Crystal  Case  Functional  Remark  E_ad (negative values indicate attraction to the surface) [eV]
HBr adsorbed on aminated monoclinic HfO2(001), with 3.8 bridging NH2 and 3.8 bridging OH per nm²  coverage 0.95 per nm², intact  r²SCAN+rVV10  not checked against measurements; the surface is metastable, as it has a lower form; at best metastable, as a reacted form is lower in r2SCAN+rVV10  -0.40
dimethylaluminium chloride on Si(110) terminated by one H per top-layer Si atom  coverage 0.80 per nm², intact  RPBE-D3//r²SCAN+rVV10  not checked against measurements; counts from the monomer, though the vapour can be largely dimers  -0.46
MeSO3H adsorbed on amorphous SiO2 with 2.1 OSiMe3 and 2.1 OH per nm²  coverage 0.69 per nm², intact  r²SCAN+rVV10  not checked against measurements; distant slab atoms move, so it may depend on the cell's size; one small patch, and a learned potential made the glass; the surface is metastable, as it has a lower form  -0.97
trifluoroacetylacetone (enol) adsorbed on bare Ru(0001)  coverage 0.99 per nm², intact  r²SCAN+rVV10  this method missed its lab check  -2.51
fluorinated α-Al2O3(0001) (15.3 bridging F/nm²) with adsorbed WF6  coverage 0.73 per nm², intact  RPA@PBEsol//r²SCAN+rVV10  not checked against measurements  -0.18
AlMe3 adsorbed on amorphous Si3N4 with 4.3 F and 4.3 NH per nm²  coverage 0.86 per nm², intact  r²SCAN+rVV10  not checked against measurements; one small patch, and a learned potential made the glass; counts from the monomer, though the vapour can be largely dimers; the surface is metastable, as it has a lower form  -1.07
pyridine adsorbed on Ge(100)-(2×1), with one Cl on each dimer atom  coverage 0.78 per nm², intact  r²SCAN+rVV10  not checked against measurements; a bond of the surface opens  -0.56
HCOOH on Mo(110) with one threefold-hollow O per two surface Mo atoms in a (2×1) arrangement  coverage 0.89 per nm², intact  vdW-DF2  not checked against measurements; at best metastable, as a reacted form is lower in r2SCAN+rVV10  -0.83